DFT results

| compound | symmetry | case | method | result |
|---|---|---|---|---|
| LaFeN2 | P3121 | - | r2SCAN | calculated band gap 1.33 eV |
| K2LiRhCl6 | Fm-3m | - | r²SCAN+rVV10 | net magnetic moment 0.00 μB/atom |
| Ba2NiTaO6 | R-3m | compare: mixture | LDA | volume in LDA 13.12 Å³ per atom; formation energy in LDA -2.763 eV per atom; largest moment on an atom in LDA 1.55 μB |
| ZrNbRu2As2 | P-4m2 | - | PBEsol | formation energy -0.54 eV/atom |
| hafnium digermanide | Cmcm | - | r2SCAN | shear modulus 74 GPa; Young's modulus 185 GPa |
| ScVO(BO3) | Pnma | - | r2SCAN | density 3.89 g/cm³; energy above competing phases 55 meV/atom; cohesive energy 6.71 eV/atom |
| TiVC2 | I4_1/amd | - | r2SCAN | density 5.38 g/cm³; energy above competing phases 38 meV/atom; cohesive energy 6.90 eV/atom; states at Fermi level 0.31 per eV per atom |
| RhSn | Pm-3m | - | r2SCAN | calculated band gap 0.00 eV |
| ZrMn2FePt4 | P4/mmm | - | r2SCAN | volume 15.3 Å³/atom |
| thallium perrhenate | I4_1/amd | - | r2SCAN | formation energy -1.63 eV/atom |
| NaVN2 | C2/c | - | r²SCAN+rVV10 | volume 18.3 Å³/atom |
| WMnP2 | P6_3/mmc | - | r2SCAN | volume 14.0 Å³/atom |
| LiBC2 | C2 | - | r2SCAN | density 2.10 g/cm³; cohesive energy 6.04 eV/atom; states at Fermi level 0.02 per eV per atom |
| LiVN2 | I-42d | - | r²SCAN+rVV10 | net magnetic moment 0.00 μB/atom |
| Ag3Te4Cl | R3m | - | r²SCAN+rVV10 | formation energy -0.13 eV/atom |
| Mn3FeN | P4/mmm | - | r2SCAN | largest atomic moment 3.94 μB; magnetisation 0.06 T; size of the spin polarisation at Fermi level 38 %; lead of parallel spins over the best other order -86 meV per magnetic atom |